First-principles data

| Crystal | System | Functional | Remark | Infrared band strength per cell, summed over the two in-plane axes [km/mol] |
|---|---|---|---|---|
| hydroxylated α-quartz SiO₂(0001) with 9.7 geminal Si–OH per nm² | band of the Si-O stretch of OH bonded to Si (3 modes per cell) at the reacting site before the step O-H* + SiMe3(NMe2) → O-SiMe3* + HNMe2, 1.4 nm² per periodic cell | DFT (PBEsol) | not checked against measurements; less sure, as it couples to atoms that were held; rough, from few k-points | 980 |